DFT results

Formula	Space group	Theory	Mean Bader charge on strontium atoms [e]	Mean Bader charge on bismuth atoms [e]
SrBi5	Cmmm	r²SCAN+rVV10	1.33	-0.27